Formula  System  Method  Remark  Result
pristine TiN(100)  reaction 2 PC4H10O3* → PC4H10O2* + PC4H9O3* + HO* at a full inhibitor layer of butylphosphonic acid (bound by BuPO3H2 → PC4H10O3* + ½ H2; 5.6 per nm²), lateral cell area: 1.78 nm²  transition-state theory on optB88-vdW//r2SCAN+rVV10  r2SCAN+rVV10 missed its lab check on layers' densities and losses; other bonds change too; the products may lie far above their lowest places; with estimated vibrations  decadic logarithm of the reverse reaction rate constant, k in s⁻¹, at 250 °C 11.8
a-HfO2 slab with 6.7 surface OH per nm²  reaction [C4H9S]* + HfCp(OMe)3 → OMe* + [C4H9S]Hf(C5H5)(OMe)2 (HfCp(OMe)3 = (cyclopentadienyl)trimethoxohafnium) at a full inhibitor layer of butanethiol (bound by BuSH + OH* → C4H9S* + H2O; 3.3 per nm²), lateral cell area 1.19 nm², under 10 Pa of gas  transition-state theory on ωB97M-V//r2SCAN+rVV10  not checked against measurements; from a constrained structure, not a true saddle; in the adsorbed product the ligand only bridges to the surface; one patch of a glass that a learned potential made; with estimated vibrations  decadic logarithm of the reverse reaction rate constant, k in s⁻¹, at 250 °C 11.9
amorphous SiO2 with 4.1 OH per nm²  reaction O-H* + Cu(hfac)2 → O-Cu(hfac)* + Hhfac (Cu(hfac)2 = bis(hexafluoroacetylacetonato)copper), 2.90 nm² cell  optB88-vdW//r2SCAN+rVV10  not checked against measurements; one patch of a glass that a learned potential made; the slab has a lower form  adsorbed-product state energy with respect to the isolated reactants -0.60 eV; reaction energy between isolated reactants and isolated products 0.03 eV; desorption energy of the gaseous by-product 0.63 eV
clean Ru(0001)  HfCl4 adsorbed on a full inhibitor layer of p-toluidine (bound by toluidine → C7H8N* + ½ H2; 1.9 per nm²), less one molecule per cell,, lateral cell area 1.57 nm², under 10 Pa of gas  transition-state theory on rev-vdW-DF2//r2SCAN+rVV10  not checked against measurements; with estimated vibrations  log10 θ_mol,eq (fractional, non-reactive) at 250 °C 0.0
clean W(110)  tetrakis(dimethylamido)hafnium adsorbed on a full inhibitor layer of FC6H4NH2 (bound by FC6H4NH2 → C6H5NF* + ½ H2; 2.7 per nm²), less one molecule per cell,, lateral cell area: 1.48 nm²  rev-vdW-DF2//r2SCAN+rVV10  not checked against measurements  adsorption energy of the intact molecule, negative when bound -0.88 eV
clean Cu(111)  reaction [C4H9S]* + Hf(MeCp)2Me2 → Me* + [C4H9S]Hf(MeCp)2Me (Hf(MeCp)2Me2 = dimethylbis(methylcyclopentadienyl)hafnium) at a full inhibitor layer of butanethiol (bound by BuSH → C4H9S* + ½ H2; 6.1 per nm²), lateral cell area 1.48 nm², under 10 Pa of gas  transition-state theory on rev-vdW-DF2//r2SCAN+rVV10  not checked against measurements; a structure isn't fully relaxed; a surface atom is drawn up, over an unknown barrier; an inhibitor lifts off the surface, over an unknown barrier; from a constrained structure, not a true saddle; its electronic state is in doubt; the final products' energy is unknown; with estimated vibrations  common logarithm of the net per-site reaction rate in s⁻¹ at 150 °C, competition from other reactions ignored -41.1; common logarithm of the net per-site reaction rate in s⁻¹ at 250 °C, competition from other reactions ignored -33.7; common logarithm of the net per-site reaction rate in s⁻¹ at 350 °C, competition from other reactions ignored -28.7
pristine NiAl(110)  tetrakis(dimethylamido)hafnium adsorbed on a full inhibitor layer of butanethiol (bound by BuSH → C4H9S* + ½ H2; 6.5 per nm²), lateral cell area 0.92 nm², under 10 Pa of gas  transition-state theory on optB88-vdW//r2SCAN+rVV10  not checked against measurements; crowded by its periodic images; with estimated vibrations  log10 θ_mol,eq (fractional, non-reactive) at 250 °C -7.7
H–Si(110) (every top-layer Si singly H-terminated)  methoxo(methyl)bis(methylcyclopentadienyl)hafnium adsorbed, lateral cell area 1.25 nm², under 10 Pa of gas  transition-state theory on HSE06-D3(BJ)//r2SCAN+rVV10  not checked against measurements  log10 θ_mol,eq (fractional, non-reactive) at 250 °C -8.1
a-Ta2O5 slab with 4.7 surface OH per nm²  reaction [C4H10O3P]* + Ru(tmm)(CO)3 → [C4H10O3P]Ru(tmm)(CO)2* + CO (Ru(tmm)(CO)3 = tricarbonyl(trimethylenemethane)ruthenium) at a full inhibitor layer of butylphosphonic acid (bound by BuPO3H2 + OH* → PC4H10O3* + H2O; 4.7 per nm²), less one molecule per cell,, lateral cell area: 1.27 nm²  r2SCAN+rVV10  not checked against measurements; one patch of a glass that a learned potential made; the reference layer relaxed to a lower form; the slab has a lower form  adsorbed-product state energy with respect to the isolated reactants 1.35 eV
adsorbate-free (111) surface of CoSi2 whose outermost trilayer is Si-Co-Si  reaction MoCl5 → MoCl4* + Cl* at a full inhibitor layer of (dimethylamino)trimethylsilane (bound by SiMe3(NMe2) → SiC5H14N* + H*; 2.7 per nm²), less one molecule per cell,, lateral cell area: 1.10 nm²  optB88-vdW//r2SCAN+rVV10  not checked against measurements; from a constrained structure, not a true saddle  TS energy relative to separated reactants -2.14 eV; ΔETS, inhibited minus uninhibited surface, each at its best site 0.14 eV
H(1 ML, fcc hollows)/Co(0001) vs. amorphous SiO2 with 4.1 OH nm⁻²  initial uptake of tricarbonyl(trimethylenemethane)ruthenium with no inhibitor, 10 Pa precursor partial pressure  transition-state theory on r2SCAN+rVV10 (no better than guessing on published processes)  this method missed its lab check on sticking probabilities; first steps on ideal surfaces, not a film's selectivity; one patch of a glass that a learned potential made; the reference surface relaxed to a lower form; the slab has a lower form; this approach missed its lab check on selectivity; uptake on H-covered Co may be too low  lg(uptake rate on H-covered Co / uptake rate on SiO2) at 150 °C -15.6
Si0.5Ge0.5(100), with OH on each dimer's Si and H on its Ge, on alternate sides of the row  reaction Ge-H* + Ru(tmm)(CO)3 → Ge-Ru(CO)3(tmm·H)* (Ru(tmm)(CO)3 = tricarbonyl(trimethylenemethane)ruthenium), 1.22 nm² cell  r2SCAN+rVV10  this method missed its lab check on barriers; one random arrangement of the alloy  activation energy from the adsorbed state 1.68 eV; TS energy relative to separated reactants 1.05 eV
a-MoO3 surface (4.1 OH nm⁻²) representing the native oxide of molybdenum  tetrakis(dimethylamido)hafnium adsorbed on a full inhibitor layer of 3-hexyne (bound by hexyne + H* → C6H11*; 2.7 per nm²), less one molecule per cell,, lateral cell area: 1.46 nm²  transition-state theory on HSE06-D3(BJ)//r2SCAN+rVV10  not checked against measurements; one patch of a glass that a learned potential made; with estimated vibrations  kB T² d ln k_des/dT for molecular desorption at 250 °C 0.80 eV; base-10 logarithm of the rate constant for desorption of the intact molecule in s⁻¹ at 150 °C 9.5; base-10 logarithm of the rate constant for desorption of the intact molecule in s⁻¹ at 250 °C 11.4; base-10 logarithm of the rate constant for desorption of the intact molecule in s⁻¹ at 350 °C 12.6
clean Mo(110)  reaction MoCl5 → MoCl4* + Cl* at a full inhibitor layer of benzenethiol (bound by PhSH → C6H5S* + ½ H2; 2.0 per nm²), less one molecule per cell,, lateral cell area 1.54 nm², under 10 Pa of gas  transition-state theory on r2SCAN+rVV10  not checked against measurements; the product can fall back, so it assumes a further step that takes 1 s; with estimated vibrations  common logarithm of the net per-site reaction rate in s⁻¹ at 250 °C, competition from other reactions ignored 0.6; common logarithm of the net per-site reaction rate in s⁻¹ at 400 °C, competition from other reactions ignored 0.5; common logarithm of the net per-site reaction rate in s⁻¹ at 550 °C, competition from other reactions ignored 0.4
clean Co(0001)  reaction MoO2Cl2 → MoOCl2* + O* at a full inhibitor layer of butylphosphonic acid (bound by BuPO3H2 → PC4H10O3* + ½ H2; 5.4 per nm²), lateral cell area: 1.47 nm²  optB88-vdW//r2SCAN+rVV10  not checked against measurements; a higher saddle may lie on the way; an unconfirmed saddle; the inhibitors move aside, over an unknown barrier; the top may be a constrained point on the way into the layer  TS energy relative to separated reactants 3.94 eV; activation energy from the adsorbed state 4.44 eV; ΔETS, inhibited minus uninhibited surface, each at its best site 5.45 eV
hydroxylated m-ZrO2(-111) with 4.5 × 10¹⁴ bridging OH/cm²  reaction Ru(cymene)(chd) → Ru(cymene)* + chd (Ru(cymene)(chd) = (1,3-cyclohexadiene)(p-cymene)ruthenium), lateral cell area 1.33 nm², under 10 Pa of gas  transition-state theory on r2SCAN+rVV10  this method missed its lab check on sticking probabilities; a higher saddle may lie on the way; a lower path may exist; an approximate top, which may be no true saddle; crowded by its periodic images; other bonds change too  Arrhenius activation energy referenced to the adsorbed state at 250 °C 2.48 eV; log10 of the pre-exponential factor for the reaction from the adsorbed state in s⁻¹ at 250 °C 14.3; log10(k/s⁻¹) from the adsorbed state at 250 °C -9.6; decadic logarithm of the reverse reaction rate constant, k in s⁻¹, at 250 °C 2.8; log10 of the probability of reaction per gas-surface collision at 250 °C -17.9